NbCoSi (P-62m)
functional: PET-OMat-S (machine-learned potential)
E_form: -0.62 eV per atom